DFT results

| formula | symmetry | system | method | remark | result |
|---|---|---|---|---|---|
| InCr4 | I4/m | - | r²SCAN | - | density of states within about 0.2 eV of the Fermi level 0.752 states/eV per atom |
| Al3CuMo4 | P3m1 | using the Ti4CuAl3 cell parameters | BLYP | - | density of states within about 0.2 eV of the Fermi level 0.900 states/eV per atom |
| ordered Zr0.25Ti0.75B | Pmm2 | - | optB86b-vdW | - | density of states within about 0.2 eV of the Fermi level 0.699 states/eV per atom |
| NbZrN2 | P4/mmm | - | r²SCAN | - | density of states within about 0.2 eV of the Fermi level 0.442 states/eV per atom; mean Fermi velocity 8.415 10⁵ m/s |
| B19 RhMo | Pmma | under uniaxial strain of +2.4% in the [010] direction, other dimensions fixed | WC | - | density of states within about 0.2 eV of the Fermi level 0.798 states/eV per atom; mean Fermi velocity 4.947 10⁵ m/s; uniaxial stress, positive in tension 11.97 GPa |
| PtScMg | Cmcm | -4.5% isotropic strain within the (001) plane | HSE06 | - | density of states within about 0.2 eV of the Fermi level 0.475 states/eV per atom; energy relative to the unstrained cell 46.19 meV/atom; mean in-plane stress, positive in tension -8.826 GPa |
| CoPt3Al4 | R3 | at 3 GPa | r²SCAN | - | density of states within about 0.2 eV of the Fermi level 0.576 states/eV per atom |
| TaNb4Mo | Cmmm | +2% uniaxial strain along [100] | LDA | - | density of states within about 0.2 eV of the Fermi level 1.220 states/eV per atom |
| GaIrMg | I4mm | +2% isotropic strain within the (001) plane | LDA | - | density of states within about 0.2 eV of the Fermi level 0.480 states/eV per atom; mean Fermi velocity 3.597 10⁵ m/s; energy relative to the unstrained cell 7.039 meV/atom; mean in-plane stress, positive in tension 3.557 GPa |
| Ru3PtAl4 | Pmmm | - | LDA (VWN) | - | density of states within about 0.2 eV of the Fermi level 0.552 states/eV per atom |
| AgPt2 | I4/mmm | - | optB88-vdW | - | density of states within about 0.2 eV of the Fermi level 1.219 states/eV per atom; mean Fermi velocity 3.233 10⁵ m/s |
| WZrSeTe3 | P3m1 | - | rev-vdW-DF2 | - | density of states within about 0.2 eV of the Fermi level 0.284 states/eV per atom |
| InZnScY | F-43m | - | PBEsol | - | density of states within about 0.2 eV of the Fermi level 0.781 states/eV per atom; mean Fermi velocity 2.816 10⁵ m/s; shear modulus (Hill average) 35.13 GPa; Young's modulus (Hill average) 90.58 GPa; elastic constant C11 93.17 GPa; elastic constant C12 60.82 GPa |
| MoTa2Se4Te2 | P3m1 | under uniaxial strain of -3.6% in the [11-20] direction, other dimensions fixed | LDA | - | density of states within about 0.2 eV of the Fermi level 0.622 states/eV per atom |
| Cu3MgB | Pm-3m | - | LAK | - | density of states within about 0.2 eV of the Fermi level 0.317 states/eV per atom |
| D022 Ni3V | - | - | optPBE-vdW | - | density of states within about 0.2 eV of the Fermi level 0.711 states/eV per atom; mean Fermi velocity 2.630 10⁵ m/s |
| SnCrO2 | P63/mmc | biaxially strained by +1.5% in the (11-20) plane, cell otherwise fixed | PBEsol | doubtful: the average over energy may be far from the value at the Fermi level itself, and can even change the other way | density of states within about 0.2 eV of the Fermi level 0.172 states/eV per atom; spin polarisation near the Fermi level 42.18 % |
| PbZnCu2Se4 | I-42m | - | r²SCAN+rVV10 | - | density of states within about 0.2 eV of the Fermi level 0.277 states/eV per atom |
| Ni2Zr2Ca | I4/mmm | using the CaZr2Ir2 cell parameters | HSE06 | - | density of states within about 0.2 eV of the Fermi level 0.456 states/eV per atom |
| Ti2H | C2/m | - | PBEsol | doubtful: it relaxed to a cell whose proportions differ from the given one's by over 8% | density of states within about 0.2 eV of the Fermi level 1.109 states/eV per atom; mean Fermi velocity 3.282 10⁵ m/s; Drude plasma energy (mean over directions) 5.575 eV; Drude plasma energy (in the basal plane) 5.544 eV; Drude plasma energy (along c) 5.636 eV; resistivity times mean free path, ρλ (mean over directions) 5.685 10⁻¹⁶ Ω m² |
| ordered Hf0.5Ti0.5Ru | Fm-3m | biaxially strained by +2.4% in the (001) plane, cell otherwise fixed | rSCAN | - | density of states within about 0.2 eV of the Fermi level 0.197 states/eV per atom |
| SnTiScN | P-6m2 | - | HSE06 | - | density of states within about 0.2 eV of the Fermi level 0.399 states/eV per atom |
| CoAl2 | Fm-3m | - | PBEsol | - | density of states within about 0.2 eV of the Fermi level 0.625 states/eV per atom; mean Fermi velocity 5.674 10⁵ m/s; shear modulus (Hill average) 52.58 GPa; Young's modulus (Hill average) 138.4 GPa; elastic constant C11 203.6 GPa; elastic constant C12 85.79 GPa |
| CaPtBN | P4/nmm | on the lattice of CaNiBN | LDA | - | density of states within about 0.2 eV of the Fermi level 0.107 states/eV per atom |
| Al3Pt | Cmcm | - | LDA | - | density of states within about 0.2 eV of the Fermi level 0.275 states/eV per atom |
| Ru2Cu | P63/mmc | - | r²SCAN-L | - | density of states within about 0.2 eV of the Fermi level 1.196 states/eV per atom |
| SnGaLa2 | Amm2 | using the Sr2GaSn cell parameters | PBEsol | - | density of states within about 0.2 eV of the Fermi level 1.083 states/eV per atom; mean Fermi velocity 2.243 10⁵ m/s; Drude plasma energy (mean over directions) 2.554 eV; resistivity times mean free path, ρλ (mean over directions) 20.72 10⁻¹⁶ Ω m² |
| InGa3PSb3 | P3m1 | on the lattice of InGa3PAs3 | MS-B86bl | - | density of states within about 0.2 eV of the Fermi level 0.125 states/eV per atom |
| ScZrN | P-6m2 | +0.75% biaxial strain in the (11-20) plane | HSEsol | - | density of states within about 0.2 eV of the Fermi level 0.219 states/eV per atom; energy relative to the unstrained cell 1.537 meV/atom; mean in-plane stress, positive in tension 2.151 GPa |
| PdCoNbSi2 | I-4m2 | - | PBEsol | - | density of states within about 0.2 eV of the Fermi level 0.659 states/eV per atom; spin polarisation near the Fermi level 19.67 %; shear modulus (Hill average) 78.77 GPa; Young's modulus (Hill average) 209.5 GPa; elastic constant C11 277.6 GPa; elastic constant C12 167.5 GPa |
| NiCuAl | Imm2 | on the lattice of PtCuAl | r²SCAN+rVV10 | - | density of states within about 0.2 eV of the Fermi level 0.465 states/eV per atom; mean Fermi velocity 6.369 10⁵ m/s; Drude plasma energy (mean over directions) 6.550 eV; resistivity times mean free path, ρλ (mean over directions) 8.696 10⁻¹⁶ Ω m² |
| WP4 | C2/m | - | LDA | - | density of states within about 0.2 eV of the Fermi level 0.324 states/eV per atom |